{"compound": "substitutional H on an O site in a-In2O3 (150-atom supercells)", "system": "q = +1, H bound to 3 In at 2.01/2.19/2.28 Å, closest H···O contact 2.69 Å", "method": "r2SCAN meta-GGA", "remark": "a learned potential made the glass; this method's wavenumbers just missed their lab check", "harmonic ν_max of H [cm^-1]": 1121, "Bader atomic charge of H [e]": -0.52}
{"compound": "H_i in a-In-Mg-Zn-O (In:Mg:Zn = 3:1:2)", "system": "Zn–H–Mg bridge in charge state -1, Zn–H 1.64 Å, H–Mg 1.92 Å, min. H···O separation 2.55 Å", "method": "r2SCAN meta-GGA", "remark": "a learned potential made the glass; this method's wavenumbers just missed their lab check", "harmonic ν_max of H [cm^-1]": 1623, "Bader atomic charge of H [e]": -0.56}
{"compound": "H_i in a-In-Al-Zn-O (In:Al:Zn = 3:1:2)", "system": "-1 charge state, H–Zn bond lengths 1.67 Å and 1.67 Å, shortest H···O distance 2.49 Å", "method": "r2SCAN meta-GGA", "remark": "a learned potential made the glass; this method's wavenumbers just missed their lab check", "harmonic ν_max of H [cm^-1]": 1387, "Bader atomic charge of H [e]": -0.41}
{"compound": "an O vacancy holding one H in amorphous In-W oxide (In:W = 5:1)", "system": "charge -1, with H bonded to In at 1.74 Å, and 2.53 Å from the nearest O", "method": "r2SCAN meta-GGA", "remark": "a learned potential made the glass; this method's wavenumbers just missed their lab check", "harmonic ν_max of H [cm^-1]": 1732, "Bader atomic charge of H [e]": -0.39}
{"compound": "V_OH defect (one H inside an O vacancy) in a-Ga-Sn-Zn-O with Ga:Sn:Zn = 1:2:4", "system": "+1 charge state, H–Zn bond lengths 1.73 Å and 1.74 Å, shortest H···O distance 2.67 Å", "method": "r2SCAN meta-GGA", "remark": "a learned potential made the glass; this method's wavenumbers just missed their lab check", "harmonic ν_max of H [cm^-1]": 1230, "Bader atomic charge of H [e]": -0.45}
{"compound": "H interstitial in amorphous Sn-Zn-O (Sn:Zn = 1:1)", "system": "Sn–H–Zn bridge in charge state -1, Sn–H 1.79 Å, H–Zn 1.91 Å, min. H···O separation 2.44 Å", "method": "r2SCAN meta-GGA", "remark": "a learned potential made the glass; this method's wavenumbers just missed their lab check", "harmonic ν_max of H [cm^-1]": 1661, "Bader atomic charge of H [e]": -0.44}